amorphous InGaZnO$_4$ with a low mass density of 5.53 g cm⁻³, Zn atom (bonded to 4 O at 1.90 to 2.06 Å), defect-free, quenched sample 5
functional: HSE06 on r²SCAN geometries
remark: such values missed their lab check; a learned potential made the glass
⁶⁷Zn NMR quadrupolar coupling parameter C_Q: -22.6 MHz